InMnVBr₆ in P312 by DFT (PBEsol) => theoretical band gap 0.00 eV